Computed values

Ni3B/α-Ga2O3(0001) interface by r²SCAN => interfacial energy per unit area (γ_int) 1.76 J m-2
crystalline IrTa/a-Al2O3, interfacial oxygen 2 nm⁻² by r²SCAN (remark: a learned potential made the glass) => workfunction of the detached gate metal 4.834 eV, work of adhesion Wad for rigid separation 3.016 J m-2
monolayer WSe2–a-Y2O3 interface by dielectric-dependent PBE0 (remark: a learned potential made the glass; this method failed its lab check) => theoretical insulator band gap 5.464 eV
4H SiC(10-10) on Pm-3m Ca3SnO(100) by r2SCAN+rVV10 => separation work 2.08 J m-2, minimum distance across the interface d_min 1.67 angstrom, interface dipole (ID) 2.35 eV
LaBi(100)/trigonal GeO2(10-11) junction by r2SCAN+rVV10 => minimum distance across the interface d_min 2.18 angstrom
AlAs1−xPx (x = 0.4375)/GaAs1−xPx (x = 0.25) heterojunction, pseudomorphic on GaAs(001) by HSE06 with spin–orbit coupling => CBO (GaAs0.75P0.25 − AlAs0.5625P0.4375) 0.253 eV, VBO (AlAs0.5625P0.4375 − GaAs0.75P0.25) -0.660 eV, theoretical bandgap of AlAs0.5625P0.4375 1.914 eV, theoretical bandgap of GaAs0.75P0.25 1.506 eV
Fm-3m CaF2(110) on Fm-3m Al(110) by r2SCAN+rVV10 (remark: an idealized interface; this method failed its lab check) => ion-relaxed inverse interfacial capacitance Ci⁻¹ -3.6 m²/F, relaxed-ion EOT penalty -1.3 angstrom
TaSe2 contact to monolayer WSi2N4 by r2SCAN+rVV10 => work of adhesion W_adh for rigid separation 0.308 J m-2, interfacial spacing 3.366 angstrom, contact work function 5.611 eV, vacuum-level shift ΔE_vac upon sheet adsorption -0.437 eV
crystalline MoPt on amorphous Al2O3 by r²SCAN (remark: a learned potential made the glass) => workfunction of the detached gate metal 4.823 eV, work of adhesion Wad for rigid separation 2.296 J m-2
BaZrxTi1−xO3 (x = 0.5)/K0.5Na0.5Ta0.75Nb0.25O3 heterojunction, pseudomorphic on La0.5Y0.5ScO3(001) by a dielectric-dependent hybrid with spin–orbit coupling => VBO (BaZr0.5Ti0.5O3 − K0.5Na0.5Ta0.75Nb0.25O3) 0.062 eV, theoretical bandgap of BaZr0.5Ti0.5O3 4.117 eV, theoretical bandgap of K0.5Na0.5Ta0.75Nb0.25O3 3.509 eV
FePt(001)/LaCuOS(001) junction by r2SCAN+rVV10 => minimum distance across the interface d_min 2.45 angstrom, interface dipole (ID) 0.50 eV
crystalline IrMo/a-HfO2, interfacial oxygen 2 nm⁻² by r²SCAN (remark: a learned potential made the glass; this method failed its lab check) => metal gate effective work function 4.637 eV
SrPd2(111)/ε-GaSe(0001) by r2SCAN+rVV10 with HSE06 band edges (remark: this method failed a lab check: a barrier's change between two metals on one substrate) => φBn 0.16 eV, φBp 1.62 eV
interface between TiN(001) and Sb2O3(100) by r2SCAN+rVV10 => interfacial separation 2.84 angstrom
F-43m CdTe(110) on P21/m V2O5(001) by r2SCAN+rVV10 => separation work 0.44 J m-2, minimum distance across the interface d_min 2.33 angstrom, interface dipole (ID) -1.90 eV
ZrGe(001)/Bi2In4S9(101) junction by r2SCAN+rVV10 (remark: this method failed a lab check: work of separation) => separation work 1.35 J m-2
Si in place of Ga at the interface of Pt(110) on β-Ga2O3(100), 1.89×10¹⁴ per cm² by HSE (remark: a lone dopant may differ; an idealized interface; the same calculation in r2SCAN failed its lab check on Si and Ge) => Schottky barrier height for electrons, φBn 0.50 eV, SBH for holes 3.69 eV
InAs(110)/SrNb2O6(010) junction by r2SCAN+rVV10 => separation work 0.30 J m-2, minimum distance across the interface d_min 1.86 angstrom, interface dipole (ID) 0.67 eV
HoMg(110)/PdS(101) junction by r2SCAN+rVV10 => minimum distance across the interface d_min 2.42 angstrom
NbRh3/4H-SiC(000-1) interface by r²SCAN => interfacial energy per unit area (γ_int) 1.02 J m-2
crystalline Rh3Pt/a-Al2O3, interfacial oxygen 2 nm⁻² by r²SCAN (remark: a learned potential made the glass) => workfunction of the detached gate metal 5.708 eV, work of adhesion Wad for rigid separation 1.424 J m-2
bilayer with SnS on top of CdPSe3 by r2SCAN+rVV10 with HSE06 band edges => CBO (SnS − CdPSe3) 0.869 eV
MoB/diamond(110) interface by r2SCAN with HSE06 band edges (remark: this method failed its lab check) => φBn 4.31 eV, φBp 0.99 eV
AgCd2GaS4(100)/SiC(100) (F-43m) by r2SCAN+rVV10 with HSE06 band edges => VBO (AgCd2GaS4 − SiC) 0.47 eV, CBO (AgCd2GaS4 − SiC) 0.47 eV
PdBi2 contact to monolayer GaSe by r2SCAN+rVV10 with HSE06 band edges (remark: this method failed a lab check: a barrier's change between two contacts, against spectra) => φBn 0.513 eV, φBp 2.475 eV
TbAs(100)/CdTe(100) junction by r2SCAN+rVV10 (remark: this method failed a lab check: work of separation) => separation work 0.59 J m-2
HoRh(100)/Ca3Ti2O7(100) junction by r2SCAN+rVV10 => minimum distance across the interface d_min 2.12 angstrom, interface dipole (ID) 1.92 eV
In0.625Ga0.375As0.4375P0.5625/In0.6875Al0.0625Ga0.25P heterojunction, pseudomorphic on InP(001) by HSE06 with spin–orbit coupling => CBO (In0.6875Al0.0625Ga0.25P − In0.625Ga0.375As0.4375P0.5625) 0.254 eV, VBO (In0.625Ga0.375As0.4375P0.5625 − In0.6875Al0.0625Ga0.25P) 0.180 eV, theoretical bandgap of In0.625Ga0.375As0.4375P0.5625 1.007 eV, theoretical bandgap of In0.6875Al0.0625Ga0.25P 1.441 eV
GaAs1−xSbx (x = 0.5)/InP heterojunction, pseudomorphic on InP(110) by HSE06 with spin–orbit coupling => CBO (InP − GaAs0.5Sb0.5) -0.172 eV, VBO (GaAs0.5Sb0.5 − InP) 0.830 eV, theoretical bandgap of GaAs0.5Sb0.5 0.726 eV, theoretical bandgap of InP 1.384 eV [lab value: the interface of GaAs0.5Sb0.5 with InP: valence band offset 0.62 eV (GaAs0.5Sb0.5's edge is the higher, approximate, type-II alignment)]
MgPd(110)/Bi2SiO5(110) junction by r2SCAN+rVV10 (remark: this method failed a lab check: work of separation) => separation work 1.81 J m-2
Bi(0001)/Si3Ge(110) [diamond structure (100)] by r2SCAN+rVV10 with HSE06 band edges (remark: this method failed a lab check: a barrier's change between two metals on one substrate) => φBn 0.35 eV, φBp 0.48 eV
ZrTe2(0001)/Bi2O2S(021) junction by r2SCAN+rVV10 => minimum distance across the interface d_min 3.56 angstrom, interface dipole (ID) 0.04 eV